Simulation summary

* monoclinic HfO2(010) between Mo(110) electrodes with 5.6 more O per nm², Hf atom (bonded to 7 O at 1.97 to 2.34 Å; bonded to the added O; 2.8 Å into the monoclinic HfO2(010) from the electrode's outer plane) at interstitial O (3.8 Å into the monoclinic HfO2(010) from the electrode's outer plane) in a stack: r2SCAN ΔSCF (remark: atoms' shifts narrowly missed their lab check; one small model of the interface; includes a wider rearrangement of the stack; atoms move off their sites; a final state screened by an electron from the metal, up to 1 eV under the poorly screened one; the oxide's binding energies are probably too high) Fermi-referenced Hf 4f binding energy of the solid minus the vacuum-referenced value for HfF4 gas -8.72 eV
* amorphous HfO2 between TaN(001) electrodes with 4.8 more O per nm², Hf atom (bonded to 6 O at 1.98 to 2.28 Å; bonded to the added O; 3.0 Å into the amorphous HfO2 from the electrode's outer plane) at interstitial O (1.9 Å into the amorphous HfO2 from the electrode's outer plane) in a stack: r2SCAN ΔSCF (remark: atoms' shifts narrowly missed their lab check; one small model of the interface; the stack has a lower, rebuilt form; includes a wider rearrangement of the stack; a final state screened by an electron from the metal, up to 1 eV under the poorly screened one; the oxide's binding energies are probably too high) Fermi-referenced Hf 4f binding energy of the solid minus the vacuum-referenced value for HfF4 gas -8.19 eV